DFT results

According to r2SCAN ΔSCF on r2SCAN+rVV10 geometries, a surface Si atom (bonded to 3 Si, and to C of the adsorbate; 0.4 Å below the adsorbate-free surface's top heavy atom; one of 2 alike) beside the adsorbed product of the step MgCp2 → Mg(C5H5)* + C5H5* on bare Si(100) in the p(2×2) buckled-dimer reconstruction (coverage 0.85 per nm²) (remark: its lab check passed, but had no case like this; the product may have lower forms) has an E_B(Si 2p3/2) (adsorbate-free surface E_vac = 0, calibrated to one experimental line) of 104.86 eV, a Si 2p3/2 binding energy shift relative to the substrate peak of 0.61 eV, an initial-state term of ΔE_B(Si 2p3/2) relative to the substrate line of 0.65 eV and a screening component of the substrate-referenced silicon 2p3/2 binding-energy shift of -0.04 eV.
At the r2SCAN on HSE06 geometries level, Mg on Hf's site next to S on O's site in monoclinic HfO2 in P21/c (charge +1, spin 1/2, on the O site with 3 Hf at a mean 2.08 Å, about C1 symmetry, nucleus: O with 4 Hf at 2.12 to 2.37 Å, 3.14 Å from the atom with the most spin) (remark: this charge is never the stable one) shows an oxygen-17 quadrupole coupling constant (QCC) of -1.08 MHz and an atomic spin population (Voronoi partitioning) of 0.030 electrons.
According to DD-r2SCAN, Be on Al's site next to Ge on Al's site in wurtzite AlN in P63mc (in its lowest form at each charge) (remark: the pair may not be bound; not checked against measurements) has a trace of the relaxation volume tensor for q = -2, E_F at the VBM of 5.5 Å³, a relaxation volume ΔV_rel of the -2 charge state, Fermi energy at the conduction band edge of -8.5 Å³, a sensitivity of the defect formation energy to biaxial tensile strain in the (001) plane, charge state -2, electron chemical potential at the VBM of -176 meV/% and a linear coefficient of E_f(ε) for uniaxial stress in the [100] direction, ε > 0 in tension, charge state -2, ε_F at the VBM of -63 meV/%.
According to PW6B95-D3(BJ)//ωB97X-D3(BJ), an intermediate of the gas-phase oxidative addition Ir(acac) + CH4 → IrH(acac)(CH3) (singlet, with both the old and the new bonds; acac: acetylacetonate) (remark: not checked against measurements) has an enthalpy relative to the separated reactants at 298 K of -71.6 kJ/mol.
At the LAK on r2SCAN geometries level, an O atom (bonded to 4 In; to 3 In without the defect; 3.73 Å from the defect) at an O vacancy (charge +2; the missing O was bonded to 3 In; nearest metals In at 2.1 Å, In at 2.1 Å, In at 2.7 Å, Zn at 3.0 Å and In at 3.8 Å) in amorphous oxide of In and Zn in the atomic ratio 5:1 (remark: such values missed their lab check; a learned potential made the glass) shows an oxygen-17 quadrupolar coupling C_Q of -1.73 MHz.
At the r2SCAN+rVV10 with HSE06 band edges level, an interstitial Ru atom (Ruᵢ) in alpha-germanium selenide (remark: a lower state may be missing; a charge may not be stable; unreliable, as a larger cell changes the relaxation energy greatly) shows a Franck–Condon shift for hole capture at charge -1 of 0.26 eV.
According to GGA-PBEsol, the band of the symmetric Ru-N stretch of N bonded to two C and two Ru (mixed with the Ru-C stretch of CH2 bonded to N and Ru; one mode per cell) at the reacting site after the step NMe2* → MeN=CH2* + H* (earlier: NMe2 is adsorbed alone) on pristine Ru(0001) (1.0 nm² cell) (remark: the product may have lower forms) has a mean bond distance of the stretching bonds of 2.087 Å.
At the r2SCAN+rVV10 level, the reaction B(C2H5)2* → BC2H5* + H* + C2H4(g) (β-hydride elimination; the group's β H atom goes to a surface Ge atom that is three or more bonds from its site) at the two atoms of one dimer (Ge-B(C2H5)2 and Ge-H) on clean Ge(001)-(2×1) apart from the reaction site (2.56 nm² cell) (remark: not checked against measurements; a spin crossing wasn't calculated; its electronic state is in doubt; the saddle covers only part of the step) shows a forward activation energy of 1.54 eV and a reverse activation barrier measured from the adsorbed final state of 0.24 eV.